Calculated properties

Formula  Symmetry  Case  Functional  Remark  Result
the gas-phase reaction TiI(OMe)3 → TiI(OMe)2 + OMe  -  -  a collision-limit estimate on ωB97M-V//PBE0-D3(BJ)  not checked against measurements; unsure, as CCSD(T) disagrees  log10 of an upper bound on the high-pressure rate constant in s⁻¹ (200 °C) -21.4; log10 of an upper bound on the high-pressure rate constant in s⁻¹ (300 °C) -14.2; log10 of an upper bound on the high-pressure rate constant in s⁻¹ (400 °C) -9.2
gas-phase silylation Ir(MeCp)(chd) + SiH4 → Ir(SiH3)(chd) + MeCpH  -  MeCpH: 1-methylcyclopentadiene, chd: 1,3-cyclohexadiene  PW6B95-D3(BJ)//ωB97X-D3(BJ)  not checked against measurements; the saddle lies below the separated products; part of the path wasn't followed, so the barrier may be higher  activation enthalpy at 298 K (from separated reactants, singlet path) 107.4 kJ/mol
ruthenium  P63/mmc  unsupported Ø 0.8 nm nanowire with [0001] axial orientation, made, 16 atoms per unit cell  r2SCAN  -  share of the bulk's bonds lost in the ideal cut (bonds of up to 3.17 Å) 31 %; share of undercoordinated atoms in the ideal cut 88 %
alpha-germanium telluride  -  gallium on the germanium site (Ga_Ge)  r²SCAN+rVV10  -  Bader charge of the Ga atom (defect charge -1) 0.38 e